a-InGaZnO (In:Ga:Zn = 1:3:6), O atom (bonded to 3 In and 1 Zn; 3.78 Å from the defect) at an O vacancy holding one H (charge -1; as H on metal; the missing O was bonded to 1 Ga and 3 Zn; nearest metals Zn at 1.5 Å, Ga at 1.7 Å, Zn at 2.0 Å, Zn at 2.3 Å and Ga at 3.5 Å) | HSE06 on r²SCAN geometries (remark: such values missed their lab check; a learned potential made the glass; metals trap two of the electrons, and in HSE06 such forms are almost never as stable as charge +1) | C_Q(¹⁷O): 4.36 MHz
bare cubic TaN(100), distorted, surface Ta atom (bonded to 4 N, and to C of the adsorbate; 0.7 Å below the adsorbate-free surface's top heavy atom; one of 2 alike) beside reacted CF (split into C (on N and Ta) and F (on Ta)), coverage 0.65 per nm² | PBEsol ΔSCF on r²SCAN+rVV10 geometries (remark: its lab check passed, but had no case like this; the thin slab distorts; the surface is metastable, as it has a lower form; the slab is probably too thin, so it may be 0.4 eV off; its calibration, in a metal, may not carry over; other products may be lower) | BE(Ta 4f7/2) relative to the Fermi edge with single-line experimental calibration: 23.45 eV
a-InGaZnO (In:Ga:Zn = 2:1:1), In atom (bonded to 5 O; 3.45 Å from the defect) at an O vacancy holding two H (charge 0; as two H on metals; the missing O was bonded to 3 In; nearest metals In at 1.9 Å, In at 2.1 Å, In at 2.3 Å, In at 3.1 Å and Ga at 3.4 Å) | HSE06 on r²SCAN geometries (remark: such values missed their lab check, which had only other elements; a learned potential made the glass) | ¹¹⁵In quadrupole coupling C_Q (eQV_zz/h): -218 MHz
amorphous In-Ga-Zn oxide (In:Ga:Zn = 4:2:3), O vacancy holding one H (charge 0; as H on metal; the missing O was bonded to 3 In; nearest metals In at 2.0 Å, In at 2.0 Å, In at 2.3 Å, Zn at 2.8 Å and Zn at 3.0 Å) | HSE06 (remark: not checked against measurements; a learned potential made the glass; a separate and much higher structure than the next lower charge's; it may ionize in a larger cell) | energy measured from the midpoint of the two neighbouring charge states' energies (never thermodynamically stable if positive): 1.72 eV
cluster of 5 Mn atoms on a MoSe₂ monolayer, most stable horizontal arrangement | r²SCAN+rVV10 (remark: the program warned about an electronic state) | shortest intracluster Mn–Mn distance: 2.58 angstrom | d_min(Se_surf): 2.54 angstrom | total Bader charge of the cluster: 1.73 e | net spin magnetization of the cluster by Hirshfeld partitioning: 4.6 Bohr magnetons | cluster–support adhesion energy, E_adh (gas-phase cluster fixed in the adsorbed geometry as reference, positive for binding): 3.41 eV
reaction MoH2(EtCp)2* → MoH2(EtCp)* + (EtCp)* on Mo(110) precovered with 9.1 O per nm², supercell area of 1.75 nm² | harmonic transition-state theory on RPBE//rev-vdW-DF2 (remark: may be too fast, as any rise to the separated fragments isn't counted) | log10 of the reactive uptake coefficient at 300 °C, excluding site blocking by the layer: -2.4
Ge(110) with a full layer of F, one on each top Ge atom, etch step H(g) → H (on the site's own Ge), with the surface's Ge-Ge parted (the first reaction of H• near the Ge-Ge back bond of (*Ge)(*GeF)GeF2; once the site has reacted with 1 F2), 1.36 nm² supercell | HSE06-D3(BJ)//r²SCAN+rVV10 with a ωB97M-V cluster correction (remark: not checked against measurements) | reaction energy relative to the separated reactants: -1.52 eV
ordered Ga₀.₁₂₅Al₀.₈₇₅N (space group Cm), Ir replacing Ga (Ir_Ga), alloy with an ordered atomic arrangement | DD-RSH-CAM | most positive thermodynamically stable charge state: 2 e | lower end of the stable charge-state range: -3 e
the gas-phase ligand exchange TaCp(CO)4 + Al(CH3)3 → Ta(CH3)(CO)4 + Al(CH3)2Cp | ωB97M-V on a saddle from the learned potential OrbMol-v2 (remark: not checked against measurements; DFT didn't confirm this saddle) | electronic energy of the singlet transition state relative to the separated reactants: 263.3 kJ mol⁻¹
[TeO₂F₂]²⁻ dianion in the aqueous phase, see-saw coordination, S = 0 state | B3LYP-D4/C-PCM with 12 explicit outer waters | mean bond length ⟨Te–F⟩: 2.145 angstrom | Te–oxo bond length (avg.): 1.876 angstrom | number of hydrogen bonds donated to outer-sphere water molecules: 0.00 | count of accepted hydrogen bonds from outer-sphere water: 7
ligand-exchange pathway from TaH₂F₃ + AlH₃ to TaH₃F₂ + AlH₂F in the gas phase | collision-limit rate theory on ωB97M-V//ωB97X-D3(BJ) (remark: not checked against measurements; no saddle was found, and the real rate may be far lower; the pair may be trapped as a complex) | log10 of an upper limit on the rate constant (cm³ molecule⁻¹ s⁻¹) at 100 °C in the high-pressure limit: -9.4 | log10 of an upper limit on the rate constant (cm³ molecule⁻¹ s⁻¹) at 200 °C in the high-pressure limit: -9.3 | log10 of an upper limit on the rate constant (cm³ molecule⁻¹ s⁻¹) at 300 °C in the high-pressure limit: -9.3 | log10 of an upper limit on the rate constant (cm³ molecule⁻¹ s⁻¹) at 400 °C in the high-pressure limit: -9.2
rutile SnO2 (space group P42/mnm), Cr on Sn's site, charge -1, spin 3/2, about D2h symmetry, nucleus: O with 1 Cr at 2.02 Å and 2 Sn at 2.04 Å, 2.02 Å from the atom with the most spin, mean of 2 alike | DD-PBE0 on HSE06 geometries | isotropic hyperfine interaction with the oxygen-17 nucleus: 4.01 MHz | anisotropic part b of the ¹⁷O hyperfine interaction (A∥ = a_iso + 2b): -0.90 MHz | CQ(¹⁷O): 6.51 MHz | spin density integrated over the atom's Voronoi cell: 0.014 electrons
amorphous In-Zn oxide (In:Zn = 1:3), O atom (bonded to 1 In and 3 Zn; 3.40 Å from the defect) at an O vacancy holding one H (charge -1; as H on metal; the missing O was bonded to 1 In and 3 Zn; nearest metals Zn at 1.9 Å, Zn at 2.1 Å, Zn at 2.1 Å, In at 2.2 Å and Zn at 3.1 Å) | HSE06 on r²SCAN geometries (remark: such values missed their lab check; a learned potential made the glass; it may ionize in a larger cell; metals trap two of the electrons, and in HSE06 such forms are almost never as stable as charge +1; the sign means little, as η is near 1) | C_Q(¹⁷O): 2.12 MHz
amorphous In-Ga oxide (In:Ga = 1:5), Ga atom (neighbours O at 1.81, 1.82, 1.82 and 1.90 Å; nearest metal Ga at 2.67 Å; 2.28 Å from the defect) at interstitial H (charge +1; as a hydroxyl; nearest metals Ga at 2.3 Å, In at 2.6 Å, Ga at 2.7 Å, In at 2.9 Å and In at 2.9 Å) | HSE06 on r²SCAN geometries (remark: such values missed their lab check; a learned potential made the glass; the sign means little, as η is near 1) | NQCC C_Q for Ga-71: -21.4 MHz | η (EFG): 0.96
monoclinic HfO₂, Sc replacing Hf neighboring Ta replacing Hf (Sc_Hf–Ta_Hf), charge +1, spin 1/2, about C1 symmetry, nucleus: O with 3 Hf at 2.04 to 2.18 Å, 2.72 Å from the atom with the most spin | r²SCAN on HSE06 geometries (remark: in a test radical the isotropic part was over 25% off the all-electron value) | isotropic hyperfine interaction with the oxygen-17 nucleus: -13.0 MHz | anisotropic part b of the ¹⁷O hyperfine interaction (A∥ = a_iso + 2b): -11.7 MHz
non-crystalline In-Ga oxide of metal composition In:Ga = 1:1, In atom (bonded to 5 O; to 6 O without the defect; 2.25 Å from the defect) at an O vacancy (charge 0; the missing O was bonded to 3 In and 1 Ga; nearest metals In at 1.7 Å, Ga at 1.8 Å, In at 2.2 Å, In at 2.6 Å and Ga at 3.0 Å) | r2SCAN (remark: such values missed their lab check, which had only other elements; a learned potential made the glass; the sign means little, as η is near 1) | ¹¹⁵In quadrupole coupling C_Q (eQV_zz/h): 232 MHz | η (EFG): 0.99
Au(100) slab, initially bare, with Cl surface coverage of 17.8 atoms per square nanometre, removal of one surface atom as AuCl(g), 1.34 nm² supercell | rev-vdW-DF2//r²SCAN+rVV10 (remark: not checked against measurements; a lower structure may exist; a rebuilt layer, which a real surface needn't reach; an upper bound) | lowest removal energy found among the sites, with any ligands supplied by the surface: 1.98 eV
step (CH₃)₃CNH₂* → CH₃C(CH₂)(CH₃)NH₂* + H* on DMBD-precovered Ru(0001) (1.3 DMBD/nm²), 1.59 nm² cell, dmbd: 2,3-dimethylbutadiene | harmonic transition-state theory on rev-vdW-DF2 (remark: this method missed its lab check on clean surfaces' barriers; any barrier to entering the layer is left out; may be too fast, as any rise to the separated fragments isn't counted) | log10 of the reactive uptake coefficient at 300 °C, excluding site blocking by the layer: 0.0
4H-SiC (space group P6₃mc), Zn replacing Si (Zn_Si), hexagonal Si site, spin moment 3 μB in charge state +1 and 2 μB in charge state 0 | r2SCAN (remark: the spin is unsure; one charge would lose its carrier to a band; such energies were too low in their lab check) | vertical emission energy for recombination of a conduction band electron with the defect in charge state +1: 2.39 eV | vertical valence-band-to-defect transition energy, initial charge +1: 0.22 eV
wurtzite ZnO, Na replacing Zn neighboring Si replacing Zn (Na_Zn–Si_Zn), charge +1, C1 symmetry, local vibrational mode: the 2nd highest of 4 | HSE06 at r²SCAN's lattice (remark: its lab check passed, but had no case like this) | vibrational frequency in the harmonic approximation: 843 1/cm
antimonselite (Sb₂Se₃), As replacing Sb (As_Sb), Wyckoff position 4c, coordinated by 5 Se at an average distance of 2.84 Å | DD-RSH-CAM (remark: a charge may not be stable) | (+2/0) thermodynamic transition level above the valence band edge: 0.10 eV | (+2/0) thermodynamic transition level below the conduction band edge: 1.27 eV
hydrogen-passivated silicon (111) surface, reaction Ga(CH3)3(g) + H* → Ga(CH3)2* + CH4(g) (exchange with a surface group; the two bonds swap partners) at a surface Si atom, 1.15 nm² supercell | transition-state theory on r²SCAN+rVV10 (remark: not checked against measurements) | log10 of the rate constant in s⁻¹ from the adsorbed state at 800 °C: 6.4 | log10 of the rate constant in s⁻¹ from the adsorbed state at 1000 °C: 7.3
hexagonal La₂O₃, Y replacing La neighboring Zr replacing La (Y_La–Zr_La), energetically preferred configuration in each charge state | HSE06 (remark: not checked against measurements) | change in charged-state formation energy at EF = VBM, q = -1, hydrostatic ΔV/V = -1.5%: -68 meV | change in charged-state formation energy at EF = VBM, q = -1, hydrostatic ΔV/V = +1.5%: 42 meV | change in defect formation energy at -2% biaxial strain in the (001) plane for charge state -1, with the Fermi level at the VBM: -342 meV | change in defect formation energy at +2% biaxial strain in the (001) plane for charge state -1, with the Fermi level at the VBM: 92 meV | formation enthalpy change of the defect in charge state -1 with uniaxial loading along [100] to -1% strain, preferred orientation, Fermi energy at the valence-band edge: -95 meV | formation enthalpy change of the defect in charge state -1 with uniaxial loading along [100] to +1% strain, preferred orientation, Fermi energy at the valence-band edge: -71 meV
ligand-exchange pathway from HfH₂Cl₂ + SiH₄ to HfH₃Cl + SiH₃Cl in the gas phase | transition-state theory with Eckart tunneling on ωB97M-V//ωB97X-D3(BJ) (remark: not checked against measurements) | log₁₀[k∞(100 °C)/(cm³ molec⁻¹ s⁻¹)]: -29.2 | log₁₀[k∞(200 °C)/(cm³ molec⁻¹ s⁻¹)]: -25.9 | log₁₀[k∞(300 °C)/(cm³ molec⁻¹ s⁻¹)]: -23.7 | log₁₀[k∞(400 °C)/(cm³ molec⁻¹ s⁻¹)]: -22.2
hydroxylated monoclinic ZrO2(-111), with 4.5 bridging OH per nm², C atom (bonded to N and 2 C; C-N 1.37 Å, C-C 1.40 to 1.41 Å) of intact adsorbed benzotriazole, coverage 0.75 per nm² | r²SCAN ΔSCF on r²SCAN+rVV10 geometries (remark: not checked against measurements; at best metastable, as a reacted form is lower; a bond of the surface opens) | core-level C 1s binding-energy shift (relative to C bonded to N and 2 C in gaseous benzotriazole, 1.38, 1.40 and 1.41 Å from its heavy neighbours): -0.63 eV | initial-state part of the C 1s shift (relative to C bonded to N and 2 C in gaseous benzotriazole, 1.38, 1.40 and 1.41 Å from its heavy neighbours): 0.38 eV | final-state (screening) part of the C 1s shift (relative to C bonded to N and 2 C in gaseous benzotriazole, 1.38, 1.40 and 1.41 Å from its heavy neighbours): -1.01 eV
O on N's site with added H near the interface of Si3N4 on the polar faces of GaN, 1.4 Å into the GaN from interface 1, the Ga face, (0001), of GaN against Si3N4 | HISS (remark: one site in one model; its depth differs with its charge; not checked against measurements) | energy released on binding a free H atom when EF lies at the top of the GaN valence band: 4.87 eV | BE w.r.t. free H atom (positive = bound, midgap EF in GaN): 2.84 eV
reaction RuCp2(g) + 15/4 Al(CH3)3(g) → RuAl(s) + 11/4 AlCp(g) + 15/2 CH4(g) | optB88-vdW//rev-vdW-DF2 (remark: this method missed its lab check, putting depositions too far uphill) | reaction energy without zero-point or thermal corrections: -1.97 eV | reaction free energy at 200 °C with each gas at 1 bar: -4.27 eV | reaction free energy at 300 °C with each gas at 1 bar: -4.74 eV | reaction free energy at 400 °C with each gas at 1 bar: -5.20 eV
SiH₃* → SiH₂* + H* on Si-terminated HfSi(210) (b < c < a) | RPBE//rev-vdW-DF2 | Ea from the adsorbed reactant: 0.25 eV
transition state for protolytic cleavage in the gas-phase reaction of AlH(CH₃)₂ and HN(CH₃)₂ to form AlH(N(CH₃)₂)(CH₃) plus CH₄, singlet pathway | ωB97X-D3(BJ) | length of the breaking Al–C bond: 2.18 angstrom | Mayer bond index of the breaking Al···C bond: 0.57 | length of the breaking H–N bond: 1.36 angstrom | Mayer bond index of the breaking H···N bond: 0.34 | bond-forming Al···N distance: 1.91 angstrom | Mayer's bond order for the nascent aluminum-nitrogen bond: 0.65
β-Ga₂O₃ (space group C2/m), Ge replacing Ga neighboring Zn replacing Ga (Ge_Ga–Zn_Ga), charge +1, spin 1/2, on the Ga site with 4 O at a mean 1.84 Å and the Ga site with 4 O at a mean 1.84 Å, about C1 symmetry, nucleus: Zn with 4 O at 1.87 to 2.01 Å, part of the defect, 2.01 Å from the atom with the most spin | HSE06 | CQ(⁶⁷Zn): -26.6 MHz | quadrupole asymmetry parameter: 0.69 | spin density integrated over the atom's Voronoi cell: 0.004 electrons | site-projected net spin of s character (PAW sphere): -0.003 electrons | spin-up minus spin-down p occupation in the atom's PAW sphere: -0.005 electrons | d contribution to the site's PAW-sphere spin magnetisation: 0.011 electrons
the reaction NiCp(NO)* → Ni(cyclo[CCHCHCHCH])(NO)* + H* on Ni/Si-terminated NiSi(111) precovered with 2.6 Si per nm², 1.16 nm² cell | rev-vdW-DF2 (remark: this method missed its lab check on clean surfaces' barriers) | TS energy vs. gas-phase reactant: -0.58 eV
amorphous InGaZnO4, O atom (bonded to 1 In and 2 Ga; 3.08 Å from the defect) at an O vacancy with one H 2.4 Å away (charge -1; as H on metal; the missing O was bonded to 3 In and 1 Ga; the metals nearest to the vacant site are Ga at 1.4 Å, In at 1.9 Å, In at 2.1 Å, In at 2.5 Å and Ga at 3.4 Å) | r2SCAN (remark: such values missed their lab check; a learned potential made the glass; it may ionize in a larger cell; metals trap two of the electrons, and in HSE06 such forms are almost never as stable as charge +1) | C_Q(¹⁷O): 3.60 MHz | η (EFG): 0.77